First-principles data

Sb3Al3PAs5 (P3m1, #156) | LDA | frequency of the lowest Γ-point optical mode (negative values denote imaginary frequencies): -32.28 cm⁻¹
InGa2As2Sb (Imm2) | r2SCAN | frequency of the lowest Γ-point optical mode (negative values denote imaginary frequencies): 45.95 cm⁻¹
rock-salt HfN (Fm-3m, #225), -0.8% biaxial strain in the (001) plane | PBE | frequency of the lowest Γ-point optical mode (negative values denote imaginary frequencies): 478.6 cm⁻¹
Ca2TiZrO6 (P4/mmm, #123) | r2SCAN | frequency of the lowest Γ-point optical mode (negative values denote imaginary frequencies): -243.1 cm⁻¹
anatase TiO2 (I41/amd), +2% uniaxial strain along [110], other dimensions held | GFN1-xTB (tight binding) | frequency of the lowest Γ-point optical mode (negative values denote imaginary frequencies): -55.71 cm⁻¹
ScSbSeTe2, ultrathin sheet, +4% biaxial strain in its plane | r2SCAN | frequency of the lowest Γ-point optical mode (negative values denote imaginary frequencies): 31.71 cm⁻¹
ScGaAlInO6 (R3, #146), +1.5% uniaxial strain along [0001] | SevenNet-0+D3(BJ) (machine-learned potential) | frequency of the lowest Γ-point optical mode (negative values denote imaginary frequencies): 145.1 cm⁻¹
δ-WN (P-6m2), -2.25% biaxial strain in the (0001) plane, other dimensions held | PET-OMAD-S (machine-learned potential) | frequency of the lowest Γ-point optical mode (negative values denote imaginary frequencies): 505.0 cm⁻¹
GeZnSSe (Pmm2, #25) | PET-MAD-S 1.6 (machine-learned potential) | frequency of the lowest Γ-point optical mode (negative values denote imaginary frequencies): -87.64 cm⁻¹
Sn2Si (P3m1, #156) | GFN1-xTB (tight binding) | frequency of the lowest Γ-point optical mode (negative values denote imaginary frequencies): 21.81 cm⁻¹
ordered NaBr0.75Cl0.25 (Pm-3m, #221) | PET-MAD-S 1.6 (machine-learned potential) | frequency of the lowest Γ-point optical mode (negative values denote imaginary frequencies): 56.60 cm⁻¹
B2NP (R3m, #160), +2% biaxial strain in the (0001) plane | LDA | frequency of the lowest Γ-point optical mode (negative values denote imaginary frequencies): 290.5 cm⁻¹